Calculated properties

ScAl7N8 (Cm), B on Sc's site, an ordered alloy by DD-RSH-CAM (remark: this charge state isn't settled) -> distance from the B atom to its nearest neighbour, N (charge +2) 1.51 Å, displacement of the B atom from the lattice site (charge +2) 0.54 Å, distance from the B atom to its nearest neighbour, N (charge 0) 1.66 Å, displacement of the B atom from the lattice site (charge 0) 0.06 Å